{"compound": "Ta3W3Mo", "space_group": "Cm", "method": "LAK", "density of states within about 0.4 eV of the Fermi level [states/eV per atom]": 0.631}
{"compound": "Ti2MnRh2AuAlGa", "space_group": "I2_12_12_1", "method": "TM", "density of states within about 0.4 eV of the Fermi level [states/eV per atom]": 0.418}
{"compound": "MgSc3Fe8", "space_group": "R3m", "method": "DFT-r2SCAN", "density of states within about 0.4 eV of the Fermi level [states/eV per atom]": 0.759, "spin polarisation near the Fermi level [%]": -29.28, "largest spin moment on one atom [μB]": 2.279}
{"compound": "TiRuNiAl", "space_group": "F-43m", "system": "Al_Ru[0], supercell of 32 atoms", "method": "DFT-r2SCAN", "density of states within about 0.4 eV of the Fermi level [states/eV per atom]": 0.646}
{"compound": "Ba2Pd3AgSb4", "space_group": "P-4m2", "system": "Ag_i[0], supercell of 30 atoms", "method": "DFT-HSE06", "density of states within about 0.4 eV of the Fermi level [states/eV per atom]": 0.349}
{"compound": "Ti4Mo3Al9", "space_group": "P4/mmm", "system": "vanadium at the Ti position (site 2 of 3), on 1 of 8 sublattice sites", "method": "DFT-r2SCAN", "density of states within about 0.4 eV of the Fermi level [states/eV per atom]": 0.590}
{"compound": "SrAs", "space_group": "P-6m2", "system": "Pb_As, 4.17% Pb doping", "method": "DFT-PBEsol", "density of states within about 0.4 eV of the Fermi level [states/eV per atom]": 0.193}
{"compound": "TaSn2S3TeSe2", "space_group": "Cm", "method": "MS2", "remark": "doubtful: the average over energy may be far from the value at the Fermi level itself, and can even change the other way", "density of states within about 0.4 eV of the Fermi level [states/eV per atom]": 0.369}
{"compound": "TiPtTe4", "space_group": "P-3m1", "system": "neutral Te vacancy (next to 3 Pt), 24-atom cell", "method": "HSE12s", "density of states within about 0.4 eV of the Fermi level [states/eV per atom]": 0.367}
{"compound": "NaTi5Se8", "space_group": "C2/m", "system": "V_Ti[0] (site 3 of 3), supercell of 28 atoms", "method": "DFT-PBEsol", "density of states within about 0.4 eV of the Fermi level [states/eV per atom]": 0.553}
{"compound": "Ca2AgCu4As3", "space_group": "P-4m2", "system": "V_As[0] (4-fold site), supercell of 30 atoms", "method": "optPBE-vdW", "density of states within about 0.4 eV of the Fermi level [states/eV per atom]": 0.316}
{"compound": "TiAu2", "space_group": "I4/mmm", "method": "DFT-r2SCAN", "density of states within about 0.4 eV of the Fermi level [states/eV per atom]": 0.509, "spin polarisation near the Fermi level [%]": 42.41, "largest spin moment on one atom [μB]": 0.461}
{"compound": "V3Cr4", "space_group": "R-3", "system": "Ti substituting for Cr (next to 8 Cr), 1 in 16", "method": "rMS-RPBEl", "density of states within about 0.4 eV of the Fermi level [states/eV per atom]": 1.045}
{"compound": "Hf3Co2Ni2Si5", "space_group": "Pmm2", "system": "neutral H interstitial, 24-atom cell", "method": "DFT-r2SCAN", "density of states within about 0.4 eV of the Fermi level [states/eV per atom]": 0.442}
{"compound": "TaNbGe4", "space_group": "C2/m", "system": "Ta_Nb[0], supercell of 48 atoms", "method": "DFT-HSE06", "density of states within about 0.4 eV of the Fermi level [states/eV per atom]": 0.237}
{"compound": "SrAu2Al2", "space_group": "P4/nmm", "system": "V_Sr[0], supercell of 40 atoms", "method": "DFT-r2SCAN", "density of states within about 0.4 eV of the Fermi level [states/eV per atom]": 0.463}